Relaxed structures from a DFT study of these cases:
- interstitial Cl in Ti (P63/mmc)
- a neutral Ti vacancy in Ti (P63/mmc)
- Cl trapped at a vacancy in Ti (P63/mmc)
- Cl migration by the interstitial mechanism in Ti (P63/mmc)

They can include metastable forms, forms that only their symmetry keeps from distorting, and reference structures, such as a clean host or a free molecule. Many lattices were held, and may come from another functional. Learned potentials proposed many of the starting structures, and made any amorphous part.

A supercell (1 Cl and 96 Ti atoms), relaxed in r2SCAN:
97
Lattice="11.7438 0 0 -5.8719 10.1705 0 0 0 13.9178" pbc="T T T"
Ti 2.935 1.845 0.965
Ti -4.535 9.25 0.967
Ti -1.341 9.249 0.966
Ti 5.898 1.708 1.15
Ti 1.475 4.261 1.135
Ti 4.398 4.259 1.138
Ti -2.935 6.751 1.149
Ti 0.024 6.774 1.136
Ti 2.935 6.78 1.147
Ti 5.851 6.776 1.138
Ti 1.483 9.306 1.135
Ti 4.386 9.304 1.134
Ti -0.026 1.71 1.152
Ti 8.807 1.69 1.16
Ti -1.465 4.24 1.159
Ti 7.336 4.238 1.159
Cl 2.936 0 2.321
Ti 7.357 0.864 3.504
Ti 10.262 0.863 3.504
Ti -0.021 3.397 3.504
Ti 2.936 3.418 3.49
Ti 5.898 3.393 3.504
Ti 8.809 3.389 3.491
Ti -1.474 5.91 3.504
Ti 1.466 5.929 3.481
Ti 4.408 5.929 3.479
Ti 7.35 5.908 3.504
Ti 0.026 8.46 3.488
Ti 2.938 8.478 3.48
Ti 5.847 8.462 3.49
Ti 1.341 0.922 3.676
Ti 4.535 0.92 3.672
Ti -2.935 8.325 3.671
Ti 2.938 1.732 5.822
Ti 8.809 1.687 5.825
Ti -1.461 4.242 5.824
Ti 1.464 4.231 5.804
Ti 4.408 4.232 5.803
Ti 7.333 4.242 5.826
Ti -0.006 6.78 5.803
Ti 2.936 6.78 5.782
Ti 5.879 6.781 5.802
Ti -4.436 9.305 5.821
Ti -1.436 9.304 5.821
Ti 1.466 9.328 5.802
Ti 4.406 9.33 5.805
Ti -0.061 1.731 5.875
Ti 5.933 1.729 5.875
Ti -2.935 6.712 5.875
Ti 1.473 0.846 8.142
Ti 4.399 0.845 8.143
Ti 7.354 0.841 8.142
Ti 10.263 0.842 8.143
Ti -0.003 3.405 8.143
Ti 2.936 3.388 8.123
Ti 5.873 3.405 8.143
Ti 8.807 3.391 8.113
Ti -1.456 5.924 8.142
Ti 1.48 5.94 8.111
Ti 4.393 5.94 8.111
Ti 7.328 5.925 8.143
Ti -2.936 8.482 8.142
Ti -0.003 8.477 8.119
Ti 2.936 8.461 8.112
Ti 5.875 8.477 8.122
Ti 0.001 1.695 10.437
Ti 2.934 1.691 10.418
Ti 5.868 1.695 10.435
Ti 8.807 1.71 10.446
Ti -1.482 4.231 10.446
Ti 1.454 4.248 10.415
Ti 4.415 4.248 10.415
Ti 7.351 4.232 10.447
Ti -2.937 6.784 10.435
Ti 0.001 6.767 10.414
Ti 2.936 6.78 10.443
Ti 5.87 6.767 10.414
Ti -4.4 9.328 10.416
Ti -1.474 9.326 10.416
Ti 1.479 9.329 10.414
Ti 4.388 9.33 10.415
Ti 1.434 0.866 12.737
Ti 4.436 0.865 12.737
Ti 2.934 3.462 12.683
Ti 1.46 5.931 12.732
Ti 4.409 5.93 12.731
Ti -2.938 8.439 12.737
Ti 0.058 8.441 12.683
Ti 5.809 8.441 12.683
Ti 2.932 8.484 12.731
Ti 7.337 0.841 12.753
Ti 10.278 0.842 12.754
Ti 0.007 3.391 12.754
Ti 5.863 3.39 12.754
Ti 8.807 3.39 12.775
Ti -1.464 5.938 12.753
Ti 7.335 5.939 12.754

A supercell (1 Cl and 95 Ti atoms), relaxed in r2SCAN:
96
Lattice="11.7438 0 0 -5.8719 10.1705 0 0 0 13.9178" pbc="T T T"
Ti 8.646 1.71 1.026
Ti -1.563 4.371 1.025
Ti 5.836 1.662 1.135
Ti 1.517 4.232 1.139
Ti -2.925 6.83 1.136
Ti -0.004 6.763 1.141
Ti 1.481 9.336 1.142
Ti 4.432 9.284 1.14
Ti 2.935 1.74 1.155
Ti 4.389 4.236 1.166
Ti 7.342 4.237 1.151
Ti 2.937 6.78 1.161
Ti 5.867 6.796 1.166
Ti -4.444 9.304 1.156
Ti -1.505 9.345 1.152
Cl -1.014 2.281 2.03
Ti 1.499 0.833 3.489
Ti 7.348 0.848 3.484
Ti 4.404 0.856 3.485
Ti 8.899 3.338 3.497
Ti 2.971 3.399 3.523
Ti 5.921 3.373 3.483
Ti -1.463 5.928 3.484
Ti 1.521 5.929 3.494
Ti 4.443 5.911 3.498
Ti 7.381 5.9 3.483
Ti 2.966 8.434 3.495
Ti 5.882 8.441 3.523
Ti -2.943 8.473 3.486
Ti 0.007 8.472 3.457
Ti 10.276 0.674 3.673
Ti 0.15 3.481 3.672
Ti 0.02 1.685 5.799
Ti 2.921 1.688 5.808
Ti 5.869 1.679 5.807
Ti 8.797 1.68 5.805
Ti 4.451 4.217 5.813
Ti 7.373 4.219 5.782
Ti -1.459 4.256 5.805
Ti -2.923 6.792 5.807
Ti 0.029 6.77 5.784
Ti 2.96 6.767 5.825
Ti 5.915 6.751 5.813
Ti -4.406 9.342 5.808
Ti -1.451 9.314 5.778
Ti 1.491 9.305 5.784
Ti 1.54 4.274 5.88
Ti 4.407 9.243 5.881
Ti 4.394 0.837 8.121
Ti 7.345 0.828 8.118
Ti 1.445 0.862 8.143
Ti 10.298 0.858 8.149
Ti 0.003 3.367 8.149
Ti 2.973 3.383 8.138
Ti 5.897 3.388 8.122
Ti 8.808 3.391 8.119
Ti -1.447 5.94 8.118
Ti 4.411 5.93 8.123
Ti 7.355 5.913 8.122
Ti 1.47 5.952 8.148
Ti 5.898 8.447 8.138
Ti -2.931 8.491 8.121
Ti -0.008 8.481 8.099
Ti 2.92 8.465 8.149
Ti 2.905 1.685 10.442
Ti 5.848 1.715 10.42
Ti 8.807 1.688 10.407
Ti -1.461 4.243 10.406
Ti 1.447 4.24 10.431
Ti 4.406 4.242 10.442
Ti 7.323 4.248 10.433
Ti -2.964 6.792 10.42
Ti 0.007 6.808 10.426
Ti 5.87 6.777 10.443
Ti -1.453 9.315 10.443
Ti 1.448 9.304 10.427
Ti 4.392 9.342 10.431
Ti -4.41 9.356 10.442
Ti -0.015 1.704 10.536
Ti 2.954 6.771 10.453
Ti 7.283 0.831 12.694
Ti 10.239 0.832 12.742
Ti 4.367 0.857 12.736
Ti -0.005 3.432 12.74
Ti 2.924 3.4 12.733
Ti 8.772 3.412 12.684
Ti -1.482 5.992 12.694
Ti -2.963 8.504 12.737
Ti 5.858 8.482 12.734
Ti 1.436 0.868 12.803
Ti 5.865 3.391 12.77
Ti 1.463 5.938 12.754
Ti 4.41 5.93 12.781
Ti 7.336 5.939 12.77
Ti -0.01 8.482 12.77
Ti 2.93 8.479 12.754

A supercell (1 Cl and 95 Ti atoms), relaxed in r2SCAN:
96
Lattice="11.7438 0 0 -5.8719 10.1705 0 0 0 13.9178" pbc="T T T"
Ti 3.05 1.695 1.158
Ti 5.886 1.677 1.16
Ti 8.764 1.771 1.157
Cl -0.403 2.119 1.183
Ti 1.488 4.151 1.16
Ti 4.369 4.246 1.159
Ti -1.599 4.289 1.163
Ti 7.293 4.251 1.16
Ti -0.012 6.722 1.157
Ti -2.928 6.795 1.159
Ti 2.916 6.766 1.161
Ti 5.838 6.801 1.159
Ti -4.386 9.241 1.159
Ti -1.463 9.324 1.16
Ti 1.511 9.337 1.157
Ti 4.445 9.279 1.158
Ti 1.5 0.849 3.431
Ti 4.424 0.841 3.497
Ti 10.259 0.833 3.509
Ti 7.356 0.855 3.483
Ti -0.012 3.425 3.546
Ti 2.928 3.388 3.505
Ti 5.848 3.401 3.477
Ti 8.722 3.441 3.533
Ti -1.48 5.925 3.495
Ti 1.479 5.893 3.474
Ti 4.41 5.935 3.482
Ti 7.321 5.949 3.471
Ti -2.924 8.477 3.491
Ti 0.028 8.458 3.454
Ti 2.969 8.472 3.481
Ti 5.88 8.497 3.51
Ti 0.02 1.674 5.73
Ti 2.934 1.676 5.795
Ti 5.885 1.709 5.8
Ti 8.828 1.691 5.796
Ti -1.465 4.228 5.809
Ti 1.46 4.236 5.812
Ti 4.396 4.238 5.803
Ti 7.31 4.257 5.811
Ti -2.949 6.772 5.801
Ti 0.005 6.781 5.791
Ti 2.93 6.779 5.799
Ti 5.868 6.787 5.802
Ti -4.384 9.338 5.796
Ti -1.437 9.304 5.792
Ti 1.465 9.316 5.792
Ti 4.395 9.331 5.81
Ti 4.412 0.832 8.118
Ti 7.353 0.838 8.118
Ti 1.457 0.856 8.118
Ti 10.3 0.865 8.118
Ti -0.005 3.357 8.119
Ti 2.944 3.379 8.12
Ti 5.862 3.388 8.119
Ti 8.789 3.394 8.119
Ti -1.458 5.93 8.119
Ti 1.467 5.929 8.12
Ti 4.403 5.933 8.119
Ti 7.337 5.942 8.12
Ti -2.919 8.478 8.118
Ti 0.014 8.466 8.118
Ti 2.936 8.473 8.12
Ti 5.884 8.475 8.118
Ti 2.936 1.674 10.441
Ti 5.885 1.708 10.435
Ti 8.827 1.69 10.438
Ti -1.464 4.224 10.43
Ti 1.456 4.233 10.429
Ti 4.397 4.237 10.435
Ti 7.31 4.255 10.428
Ti -2.948 6.771 10.436
Ti 0.005 6.781 10.445
Ti 2.93 6.775 10.439
Ti 5.867 6.786 10.436
Ti -4.384 9.336 10.439
Ti -1.438 9.303 10.444
Ti 1.464 9.316 10.446
Ti 4.397 9.329 10.427
Ti 0.021 1.674 10.509
Ti 4.425 0.839 12.739
Ti 10.254 0.831 12.723
Ti -0.018 3.421 12.698
Ti 2.926 3.384 12.73
Ti 8.725 3.436 12.707
Ti -1.481 5.92 12.742
Ti -2.923 8.474 12.746
Ti 5.882 8.495 12.728
Ti 1.501 0.839 12.802
Ti 7.354 0.854 12.752
Ti 5.848 3.398 12.761
Ti 1.479 5.89 12.764
Ti 4.409 5.933 12.757
Ti 7.321 5.946 12.767
Ti 0.026 8.455 12.782
Ti 2.967 8.467 12.756

A supercell (1 Cl and 95 Ti atoms), relaxed in r2SCAN:
96
Lattice="11.7438 0 0 -5.8719 10.1705 0 0 0 13.9178" pbc="T T T"
Ti -1.502 4.204 1.122
Ti 1.522 4.224 1.131
Ti 0.018 6.745 1.146
Ti -4.321 9.206 1.13
Ti 3.004 1.719 1.152
Ti 5.859 1.678 1.161
Ti 8.706 1.754 1.203
Ti 4.371 4.253 1.164
Ti 7.327 4.263 1.16
Ti -2.906 6.759 1.159
Ti 2.956 6.805 1.16
Ti 5.858 6.792 1.158
Ti -1.458 9.31 1.151
Ti 1.515 9.358 1.167
Ti 4.536 9.359 1.202
Cl -0.571 1.693 1.52
Ti 1.381 0.814 3.36
Ti 4.368 0.824 3.481
Ti 7.299 0.863 3.512
Ti 0.005 3.4 3.501
Ti 2.904 3.374 3.514
Ti 5.832 3.391 3.475
Ti 8.698 3.429 3.537
Ti -1.473 5.894 3.469
Ti 1.474 5.9 3.471
Ti 4.395 5.917 3.495
Ti 7.304 5.935 3.486
Ti -2.938 8.462 3.496
Ti 0.005 8.454 3.457
Ti 2.961 8.467 3.479
Ti 5.853 8.453 3.511
Ti 10.139 0.811 3.66
Ti 0.026 1.7 5.746
Ti 2.894 1.652 5.768
Ti 5.828 1.703 5.806
Ti -1.474 4.209 5.785
Ti 4.382 4.231 5.807
Ti 1.44 4.255 5.814
Ti 7.293 4.255 5.815
Ti -2.951 6.758 5.791
Ti -0.006 6.78 5.781
Ti 2.912 6.78 5.804
Ti 5.866 6.781 5.815
Ti -4.415 9.342 5.78
Ti -1.443 9.307 5.794
Ti 1.476 9.322 5.788
Ti 4.39 9.285 5.844
Ti 8.753 1.719 5.854
Ti 4.383 0.839 8.121
Ti 7.317 0.836 8.134
Ti 1.445 0.853 8.107
Ti 10.292 0.869 8.125
Ti -0.017 3.366 8.116
Ti 2.935 3.371 8.107
Ti 5.863 3.389 8.123
Ti 8.784 3.42 8.132
Ti -1.454 5.934 8.104
Ti 1.465 5.942 8.127
Ti 4.391 5.936 8.12
Ti 7.329 5.936 8.132
Ti -2.931 8.476 8.107
Ti 0.01 8.469 8.115
Ti 2.931 8.485 8.135
Ti 5.882 8.473 8.134
Ti 2.925 1.686 10.433
Ti 5.864 1.715 10.439
Ti 8.826 1.702 10.434
Ti -1.467 4.245 10.421
Ti 4.396 4.244 10.434
Ti 7.31 4.248 10.446
Ti 1.477 4.253 10.412
Ti -2.938 6.77 10.422
Ti 0.001 6.791 10.444
Ti 2.949 6.806 10.445
Ti 5.869 6.788 10.442
Ti -4.376 9.335 10.431
Ti -1.434 9.313 10.437
Ti 4.405 9.363 10.448
Ti 0.016 1.685 10.51
Ti 1.472 9.32 10.451
Ti 4.406 0.841 12.746
Ti 7.345 0.879 12.749
Ti 10.242 0.883 12.719
Ti 2.927 3.377 12.726
Ti 8.775 3.42 12.722
Ti 0.018 3.455 12.677
Ti -1.464 5.932 12.747
Ti -2.906 8.456 12.732
Ti 5.874 8.497 12.735
Ti 1.493 0.826 12.776
Ti 5.855 3.403 12.776
Ti 1.505 5.933 12.753
Ti 4.415 5.929 12.759
Ti 7.339 5.958 12.764
Ti 0.04 8.479 12.777
Ti 2.992 8.508 12.785
